Task: estimate the HSE06 hybrid DFT result for Ta replacing Zr (Ta_Zr) in barium zirconate (space group I4/mcm) (1-in-8 replacement).
Answer: computed widest gap near the Fermi level 4.455 eV and computed gap between filled and empty levels 0.000 eV
Measurements on undoped BaZrO3 (cubic perovskite, Pm-3m) find a band gap of 5.3 eV.

Q: What does HSE06 hybrid DFT give for MgHgZn2SeS3 (space group Cm)?
A: The mean distance from Se to its 4 nearest neighbours is 2.514 Å and the mean distance from S to its 4 nearest neighbours is 2.443 Å.

Q: What does MS-PBEl give for P replacing Se (P_Se) (site 2 of 3) in TaWSSe3 (space group P-3m1) (1-in-18 replacement)?
A: The density of states within about 0.4 eV of the Fermi level is 0.325 states/eV per atom.

Q: What does N12 give for the (001) surface of Co2Pt (space group I41/amd) (5.5 Å film)?
A: The density of states within about 0.2 eV of the Fermi level is 1.565 states/eV per atom, the spin polarisation near the Fermi level is -68.10 % and the largest spin moment on one atom is 1.830 μB.

Q: What does optB88-vdW give for AgGa4Al3 intermetallic (space group C2/m)?
A: The density of states within about 0.2 eV of the Fermi level is 0.394 states/eV per atom.

Q: What does GAM give for Ga replacing In (Ga_In) (next to 4 P) in In3Al3P5Sb (space group Pm) (1-in-6 replacement) (remark: doubtful: it includes the strain energy of another functional's geometry)?
A: The substitution energy is -0.38 eV.

Q: What does r2SCAN meta-GGA give for vanadium replacing Ir in Cu3Au-type NbIr3 (1-in-24 replacement)?
A: The lattice constant a is 3.899 Å, the mean distance from the doped site to its 12 nearest neighbours is 2.747 Å and the change in volume per atom is -0.047 %.

Task: estimate the r²SCAN+D3(BJ) result for a sheet of W2STe3 (space group Pm) (1 layer).
Answer: formation energy -0.21 eV/atom

Task: estimate the HSEsol result for the (001) surface of TaNi6Cu5 (space group P2/m) (6.1 Å film).
Answer: work function 4.70 eV

Task: estimate the HSEsol result for a (11-20)-oriented film of scandium indium sulfide (Sc2InS) (slab thickness of about 9 Å, indexed in the ordered cell, S atoms nearest the surface replaced with O).
Answer: density of states within about 0.2 eV of the Fermi level 0.474 states/eV per atom

Task: estimate the HISS result for the (001) surface of Au3Ag2Zn2 (space group C2/m) (12.6 Å film) (remark: doubtful).
Answer: density of states within about 0.2 eV of the Fermi level 0.260 states/eV per atom

Task: estimate the DFT (PBEsol) result for Cu replacing Fe (Cu_Fe) in L21 Co2FeAl (doped with 12.5% copper).
Answer: density of states within about 0.4 eV of the Fermi level 0.519 states/eV per atom, spin polarisation near the Fermi level -6.87 %, net spin moment of the cell 33.89 μB and largest spin moment on one atom 2.731 μB